DFT results

We ran MS0 on a (100)-oriented slab of IrCaP (ca. 8 Å thick, in the ordered crystal's own setting, outermost Ca sites occupied by La) and found that its WF is 2.84 eV.
We ran DFT (PBEsol) on a (110) slab of Zn3CuHf4 (P4/mmm, No. 123) (slab thickness = 11.4 Å) and found that its E_surf is 1.95 J/m².
When a neutral Zn vacancy (site 5 of 5) in Zn5Se3Te2 (R3m) (40-atom cell, from the pure elements) is calculated with DFT-LDA (remark: doubtful: it includes the strain energy of another functional's geometry), the formation energy E_f is 2.67 eV.
When a (001) slab of monoclinic GeO2 (slab thickness = 7.0 Å) is calculated with r²SCAN+rVV10 (remark: doubtful: it includes the strain energy of another functional's geometry), the E_surf is 1.76 J/m².
When Al4Cr2Zr (I4/mmm, No. 139) is calculated with SevenNet-l3i5 (machine-learned potential), the E_f is -0.30 eV atom⁻¹.
We ran r²SCAN+D3(BJ)-ATM on Al-site Ga (GaAl) (5-fold site) in Al3Pt4Ca2Si (P-4m2, No. 115) (1-in-12 replacement) and found that its electronic DOS in a window of about ±0.4 eV centered on the Fermi energy is 0.440 states/eV per atom.
We ran PET-OMat-S (machine-learned potential) on GaFe4W2V (Pmmm, No. 47) and found that its bulk modulus K is 195 GPa.
We ran r²SCAN+D3(BJ)-ATM on Au-site Zn (Zn_Au) in AuMoV2 (P4/mmm, No. 123) (1-in-8 replacement) and found that its substitutional energy is -0.01 eV.